DFT results

1. Rh in Fm-3m, cleavage through a sheet of interstitial F in the (111) plane, 4.0 F per nm² or 1 per 4 primitive cells of the plane, neutral cell, cut between atomic planes 2.19 Å apart: PBEsol on rescaled r2SCAN geometries (remark: not checked against measurements; may be of another magnetic state) W<sub>sep</sub>(with F) − W<sub>sep</sub>(pure) per F atom for rigid cleavage -4.00 eV, maximum traction under rigid separation (estimated at the r2SCAN peak-traction opening) 19.9 GPa, relative change in cohesive strength vs. the pure crystal (estimated at the r2SCAN peak-stress separation) -47.5 %